compound & space group & case & theory & remark & shortest distance from Ge to its first shell of neighbours [Å] & longest distance from Ge to its first shell of neighbours [Å] \\
\hline
GeSi7Sn4 & Pm, monoclinic & - & PBEsol & - & 2.416 & 2.654 \\
magnesium germanium nitride (MgGeN2) & P3m1, trigonal & +1.6% axial strain along [0001] at fixed cross-section & PBE & doubtful & 1.792 & 1.792 \\
GeO6Si2 & C222, orthorhombic & +2% axial strain in the [100] direction & PBE & doubtful & 1.761 & 1.761 \\
GeN8Si5 & Pm, monoclinic & - & LDA & - & 1.791 & 1.824 \\
GePd2Pt2Si3 & Pm, monoclinic & - & LDA & - & 2.489 & 2.869 \\
K2Hg3Ge2S8 & C2 & - & PBE & - & 2.190 & 2.283 \\
Ge2STe & Pm & - & PBEsol & - & 2.430 & 2.542 \\
tin germanide (Sn5Ge) & Cm, monoclinic & - & PBEsol & - & 2.665 & 2.718 \\